Calculations on Cr2 Mg2 O7 (space group C2/m, #12) with DFT-PBEsol yield a volume of 11.7 Å³/atom.
Calculations on S4 Sn1 Te2 Ti2 (space group Cm, #8) with r2SCAN+D3(BJ) yield a bulk modulus of 28 GPa.